Within r2SCAN+rVV10, B2 HoRh(110) deposited on cubic YAG(110) is found to have an interface dipole of 0.76 eV.
monoclinic I2IrLa4Pt in #10 was studied in r2SCAN+rVV10, where its field gradient Vzz (Ir) equals -15.3 ×10²¹ V/m², its field gradient's asymmetry (Ir) equals 0.85, its quadrupole coupling size (Ir) equals 303 MHz and its highest NQR line (Ir) equals 169 MHz.
Within r2SCAN+rVV10, orthorhombic dicalcium silicide (100) deposited on rhombohedral boron(10-11) is found to have a work of separation of 2.27 J/m² and an interface dipole of -2.60 eV.
orthorhombic C3GdNa3O9 in #40 was studied in r2SCAN, where its rms displacement at 298 K (C, a) equals 0.095 Å, its rms displacement at 298 K (C, b) equals 0.093 Å, its rms displacement at 298 K (C, c) equals 0.093 Å, its rms displacement at 298 K (O, a) equals 0.121 Å, its rms displacement at 298 K (O, b) equals 0.108 Å and its rms displacement at 298 K (O, c) equals 0.121 Å.
A random solid solution of Sc0.875Gd0.125AlO3 in #62 was studied in r2SCAN, where its net spin moment equals 0.00 μB/atom.
Within r2SCAN, a nearest-neighbor Cl_O–La_Al pair in corundum (Al2O3) (remark: Cl_O–La_Al(-1) is lower with its parts further apart; the host may rearrange around Cl_O–La_Al(-1); the host may rearrange around Cl_O(-1)) is found to have a binding energy (positive if they attract) (Cl_O(-1) + La_Al(0) → Cl_O–La_Al(-1)) of 0.62 eV.
Within HSE06, cubic Ba2MnCmO6 in #225 is found to have a sizes of the largest moments within atomic spheres (Cm) of 5.83 μB and a sizes of the largest moments within atomic spheres (Mn) of 2.90 μB.
Within r2SCAN, orthorhombic BaGeO3 is found to have a thermal pressure at 300 K (a) of 2.4 MPa/K, a thermal pressure at 300 K (b) of 2.4 MPa/K and a thermal pressure at 300 K (c) of 1.8 MPa/K.
Within r2SCAN, orthorhombic Ga4La2Pt5 in #69 is found to have a field gradient's asymmetry (La) of 0.22.
Within r2SCAN with HSE06 band edges, the point defect Co_Ga in monoclinic Ga2Na8O7 in #14 (4e (0.19, 0.72, 0.15)) is found to have a transition level above valence band (+2/+1) of 0.06 eV, a transition level below conduction band (+2/+1) of 3.92 eV and a transition level below conduction band (0/-1) of 0.49 eV.
Within r2SCAN with HSE06 band edges, the point defect Bi_Sc in monoclinic BiO3Sc (4c site (0.25, 0.25, 0), most favorable growth conditions for this defect) (remark: further charges may be stable) is found to have a formation energy with Fermi level at valence band top (charge +1) of -0.34 eV and a formation energy with Fermi level at valence band top (charge 0) of 1.24 eV.
Within r2SCAN+SOC, orthorhombic AuFe3Pd4 in #51 is found to have a magnetic anisotropy constant of 0.12 MJ/m³, a magnetic anisotropy energy of 0.028 meV per magnetic atom, a magnetic anisotropy field of 0.26 T, a magnetic hardness parameter of 0.34 and a bound on the energy product of 178 kJ/m³.
Within r2SCAN, monoclinic AlAu2Zn in #12 is found to have a field gradient Vzz (Au) of 2.48 ×10²¹ V/m², a field gradient's asymmetry (Au) of 0.97, a quadrupole coupling size (Au) of 32.8 MHz and a highest NQR line (Au) of 18.8 MHz.
PtSiSb in Pbca was studied in GW (G0W0 from HSE06), where its calculated band gap equals 0.32 eV.
Within r2SCAN+rVV10, Cs3Ca2Cl6 in I4/mmm is found to have an electrons per atom (filled shells, Cs 5p) of 6.0, a band centre from the valence band top (filled shells, Cs 5p) of -10.10 eV, an electrons per atom (filled shells, Cl 3p) of 5.8 and a band centre from the valence band top (filled shells, Cl 3p) of -5.18 eV.
Within r2SCAN, tetragonal HfPd2Ti2 in #139 is found to have a universal anisotropy index of 0.52.